Task: estimate the HSEsol result for Ge11Si3Se20S8 in P222.
Answer: magnetic moment 0.00 μ_B/atom